Computed values

Q: What does r²SCAN give for platinum silicide (Pt5Si2) [C2/c]?
A: The ρ_calc is 16.19 g/cc, the energy above the convex hull of competing phases is 143 meV per atom, the cohesive energy per atom is 5.94 eV atom⁻¹ and the electronic DOS g(EF) is 0.33 per eV per atom.

Q: What does r²SCAN give for MgHgSi2P4 [I-4]?
A: The ρ_calc is 4.01 g/cc, the energy above the convex hull of competing phases is -5 meV per atom and the cohesive energy per atom is 3.46 eV atom⁻¹.

Q: What does r2SCAN+rVV10 give for AlGeSe3 [P-31m]?
A: The ρ_calc is 4.75 g/cc, the energy above the convex hull of competing phases is 10 meV per atom and the cohesive energy per atom is 3.80 eV atom⁻¹.

Q: What does optB86b-vdW give for Al2Te2S [Pmmn]?
A: The ρ_calc is 3.91 g/cc and the energy above the convex hull of competing phases is 36 meV per atom.

Q: What does r²SCAN give for NiSc7W12O48 [P1]?
A: The ρ_calc is 4.54 g/cc, the energy above the convex hull of competing phases is 24 meV per atom and the cohesive energy per atom is 6.56 eV atom⁻¹.

Q: What does r2SCAN+rVV10 give for the Y-Zn-Bi compound Y5Zn2Bi [I4/mcm]?
A: The ρ_calc is 6.15 g/cc, the energy above the convex hull of competing phases is -11 meV per atom, the cohesive energy per atom is 3.97 eV atom⁻¹ and the electronic DOS g(EF) is 0.65 per eV per atom.

Q: What does r²SCAN give for lutetium copper iron oxide (Lu24Cu7FeO48) [P-1]?
A: The ρ_calc is 9.30 g/cc, the energy above the convex hull of competing phases is 32 meV per atom and the cohesive energy per atom is 6.48 eV atom⁻¹.

Q: What does r²SCAN give for LaHfSbO6 [P312]?
A: The ρ_calc is 6.84 g/cc, the energy above the convex hull of competing phases is 37 meV per atom and the cohesive energy per atom is 6.27 eV atom⁻¹.

Q: What does r²SCAN give for magnesium vanadium nitride (Mg2VN3) [C2/c]?
A: The ρ_calc is 4.15 g/cc, the energy above the convex hull of competing phases is 151 meV per atom and the cohesive energy per atom is 4.75 eV atom⁻¹.

Task: estimate the HSE result for Sr4Zr3TiO12 [P-1].
Answer: ρ_calc 5.39 g/cc and energy above the convex hull of competing phases 14 meV per atom

Task: estimate the r²SCAN result for barium calcium tin oxide (Ba3CaSn2O6) [P-3m1].
Answer: ρ_calc 5.70 g/cc, energy above the convex hull of competing phases -12 meV per atom and cohesive energy per atom 5.18 eV atom⁻¹

Q: What does r²SCAN give for the Y-Rh-In compound Y2Rh2In [P4/mbm]?
A: The ρ_calc is 7.86 g/cc, the energy above the convex hull of competing phases is 43 meV per atom, the cohesive energy per atom is 5.11 eV atom⁻¹ and the electronic DOS g(EF) is 0.53 per eV per atom.

Task: estimate the r²SCAN result for magnesium ruthenium boride (MgRuB) [Pnma].
Answer: ρ_calc 6.27 g/cc, energy above the convex hull of competing phases 125 meV per atom, cohesive energy per atom 4.90 eV atom⁻¹ and electronic DOS g(EF) 0.39 per eV per atom

Q: What does r²SCAN give for LaCeN2 [R-3m]?
A: The ρ_calc is 7.35 g/cc, the energy above the convex hull of competing phases is -4 meV per atom, the cohesive energy per atom is 5.99 eV atom⁻¹ and the electronic DOS g(EF) is 0.57 per eV per atom.

Q: What does r²SCAN give for strontium tin oxide (Sr9Sn3O2) [P-3m1]?
A: The ρ_calc is 4.57 g/cc, the energy above the convex hull of competing phases is 49 meV per atom and the cohesive energy per atom is 3.58 eV atom⁻¹.

Q: What does r²SCAN give for lanthanum manganese germanide (LaMnGe2) [Cmcm]?
A: The ρ_calc is 6.62 g/cc, the energy above the convex hull of competing phases is 15 meV per atom, the cohesive energy per atom is 4.41 eV atom⁻¹ and the electronic DOS g(EF) is 0.37 per eV per atom.

Q: What does r²SCAN give for the Sr-Cu-In compound Sr3Cu2In3 [Cmcm]?
A: The ρ_calc is 5.47 g/cc, the energy above the convex hull of competing phases is 68 meV per atom, the cohesive energy per atom is 2.90 eV atom⁻¹ and the electronic DOS g(EF) is 0.65 per eV per atom.

Q: What does r²SCAN give for actinium platinum telluride (Ac4Pt3Te) [Amm2]?
A: The ρ_calc is 11.08 g/cc, the energy above the convex hull of competing phases is 124 meV per atom, the cohesive energy per atom is 5.47 eV atom⁻¹ and the electronic DOS g(EF) is 0.53 per eV per atom.

Q: What does r²SCAN give for lacunar spinel AlMo4S8 [F-43m]?
A: The ρ_calc is 4.73 g/cc, the energy above the convex hull of competing phases is -26 meV per atom and the cohesive energy per atom is 4.83 eV atom⁻¹.

Q: What does r²SCAN give for KSi3As3 [Pbam]?
A: The ρ_calc is 3.23 g/cc, the energy above the convex hull of competing phases is -54 meV per atom and the cohesive energy per atom is 3.68 eV atom⁻¹.

Q: What does r²SCAN give for yttrium tantalum nitride (Y3TaN4) [Cmmm]?
A: The ρ_calc is 7.90 g/cc, the energy above the convex hull of competing phases is 67 meV per atom, the cohesive energy per atom is 6.68 eV atom⁻¹ and the electronic DOS g(EF) is 0.21 per eV per atom.

Task: estimate the r²SCAN result for BeGa2GeN4 [I-42m].
Answer: ρ_calc 5.59 g/cc, energy above the convex hull of competing phases 33 meV per atom and cohesive energy per atom 4.74 eV atom⁻¹

Q: What does r2SCANh give for Sr16Ge7VO32 [P1]?
A: The ρ_calc is 4.94 g/cc and the energy above the convex hull of competing phases is 4 meV per atom.

Q: What does r2SCAN0 give for hafnium tin ruthenium fluoride (Hf7Sn8RuF48) [I4/mmm]?
A: The ρ_calc is 4.01 g/cc and the energy above the convex hull of competing phases is 122 meV per atom.